According to HSEsol, HfSnO4 (#13) has a magnetic moment of 0.00 μB/atom.
According to Boltzmann equation in r2SCAN, CdGa4As4S (#160) (temperature: 300) has an average lattice thermal conductivity at room temperature (r2SCAN) of 16.02 W/m-K, a smallest principal value of the lattice thermal conductivity tensor at room temperature from the Boltzmann transport equation with r²SCAN of 9.47 W/m-K, a r2SCAN Boltzmann-transport lattice thermal conductivity anisotropy (highest/lowest direction) at room temperature of 2.04, an average phonon linewidth-to-frequency ratio at room temperature from the Boltzmann transport equation with r2SCAN of 0.70 % and a coherence fraction κC/(κP + κC) at room temperature from r2SCAN BTE calculations of 1.00 %.
At the r2SCAN+rVV10 level, USe2Br2 (#2) shows a calculated smallest direct band-gap energy Eg,dir of 0.98 eV.
At the DFT (r2SCAN) level, CuAlGeS4 (#82) shows a formation enthalpy of -0.73 eV per atom.
At the DD-r2SCANH with spin-orbit coupling level, Zn(N3)2 (#14) shows a DD-r2SCANH minimum direct gap minus fundamental gap of 0.39 eV.
According to r2SCAN+DMFT at 600 K with a fixed double counting, paramagnetic, with an assumed rate for phonons, Mn3Fe (#47) has a ρ_DMFT(600 K) of 99 micro-ohm cm and a Seebeck coefficient S of the paramagnetic phase at T = 600 K from DMFT of 0.0 uV/K.
According to hybrid DFT (HSE06), α-Li4Zn(PO4)2 (temperature: 300) has a HSE06-BTE ratio of four-phonon to total scattering for heat-conducting modes at room temperature of 7.0 % and a Λ at κ_cum/κL = 0.5 (HSE06 phonon BTE, 300 K) of 78.2 nm.
According to DFT-PBEsol, a SrGeTeO6(10-12) slab (#149) (remark: may be polar) has a surface energy γ of 0.99 J/m2.
At the DFT (r2SCAN) level, Ba5Ir6O18 (#204) shows a shear modulus μ of 52 GPa and a modulus of elasticity of 135 GPa.
According to r2SCAN+U, a Tl2Mn3F8(0001) slab (#166) has a VBM depth below vacuum of 4.93 eV.
According to DFT (r2SCAN), Mn5Si3-type Y5Si3 has a ρ of 4.43 g/cm^3, an energy relative to competing phases of -54 meV atom⁻¹, a cohesive energy Ec of 5.11 eV per atom and a DOS at the Fermi level of 0.51 per eV per atom. Experimentally, it has a density of 4.56 g/cm³ (X-ray).
According to r2SCAN+U, a Cu2MgO4(001) slab (#141) has a VBM depth below vacuum of 6.07 eV.
According to DFT (r2SCAN), Y2Ge (#189) has a magnetic moment of 0.66 μB/atom.
According to Boltzmann equation in r2SCAN, CdSnTeO6 (#149) has a coherence fraction κC/(κP + κC) at room temperature from r2SCAN BTE calculations of 1.89 %, a r2SCAN Boltzmann-transport lattice thermal conductivity anisotropy (highest/lowest direction) at room temperature of 1.77, a smallest principal value of the lattice thermal conductivity tensor at room temperature from the Boltzmann transport equation with r²SCAN of 5.31 W/m-K, an average phonon linewidth-to-frequency ratio at room temperature from the Boltzmann transport equation with r2SCAN of 1.02 % and an average lattice thermal conductivity at room temperature (r2SCAN) of 8 W/m-K.
According to DFT (r2SCAN), Mg2Fe3Al (#166) has a ρ of 4.44 g/cm^3, an energy relative to competing phases of 141 meV atom⁻¹, a cohesive energy Ec of 3.49 eV per atom and a DOS at the Fermi level of 0.66 per eV per atom.
According to DFT (r2SCAN), Mg4ZnSe5 (#160) has an absolute ratio of negative- to positive-Grüneisen mode contributions to thermal expansion at room temperature, calculated with r²SCAN of 30 %, an orientationally averaged coefficient of linear thermal expansion αL at room temperature from fully quasiharmonic r²SCAN calculations of 6.6 ×10⁻⁶ K⁻¹ and a r2SCAN thermoelastic relaxation strength Δ at room temperature of 3.73 parts per thousand.
According to OFR2, CaHf2Ir3 (#123) has a calculated band-gap energy of 0.00 eV.
At the r2SCAN+rVV10 level, BaRh (#63) shows a volume of 29.6 Å³/atom.
At the DFT (r2SCAN) level, Y3Se2S2 (#12) shows a ρ of 4.53 g/cm^3, an energy relative to competing phases of 2 meV atom⁻¹ and a DOS at the Fermi level of 0.25 per eV per atom.
At the DFT (r2SCAN) level, Ba5Mg4Ag4 (#87) shows a ρ of 4.75 g/cm^3, an energy relative to competing phases of 34 meV atom⁻¹, a cohesive energy Ec of 2.36 eV per atom and a DOS at the Fermi level of 0.78 per eV per atom.
At the r2SCAN+rVV10, with independent particles level, NdPdBi2 (#129) shows an optical constant k of the film at 193 nm of 2.13 and an optical constant n of the film at a wavelength of 193 nm of 1.49.
According to vdW-DF-cx, Mo2SeS3 (#156) has a formation enthalpy of -0.90 eV per atom.
According to r2SCAN+rVV10, NaGe3SbTe5 (Cm) has a magnetic moment of 0.00 μB/atom.
At the DFT (r2SCAN) level, Ti3AsN2 (P63/mmc) shows a mean interband contribution to Im ε between 800 and 2500 nm of 52.8, a spectrally averaged (700–1350 nm) volume-normalised absorption of a small nanosphere in water of 3.3 μm² per μm³ and a spectrally averaged (400–700 nm) volume-normalised absorption of a small nanosphere in water of 21.1 μm² per μm³.
According to DFT (r2SCAN), Mg2HfO4 (#12) has a highest principal lattice thermal conductivity (LTC) at room temperature from an r2SCAN phonon BTE calculation of 17.31 W/m-K.
According to DFT (r2SCAN), CaSc4Si3O13 (P63) has a ρ of 3.63 g/cm^3, an energy relative to competing phases of 78 meV atom⁻¹ and a cohesive energy Ec of 6.73 eV per atom.
According to HSE06+D3, Na2NiO2 (#36) has a calculated band-gap energy of 3.96 eV.
According to DFT (r2SCAN), ZrMnSi2 (Immm) has a magnetic moment of 0.00 μB/atom.
According to DFT (r2SCAN), Ti3Nb (#225) has a shear modulus μ of 28 GPa and a modulus of elasticity of 77 GPa.
According to DFT (r2SCAN), a HgCdSeS(10-14) slab (#160) has a surface energy γ of 0.33 J/m2.
At the linear response in r2SCAN level, Sc6Ru5 (#71) shows an EPC constant λ (r2SCAN, SOC-corrected where applicable) of 0.29.
At the DFT (r2SCAN) level, a La3Al2(103) slab (#71) shows a surface energy γ of 0.95 J/m2.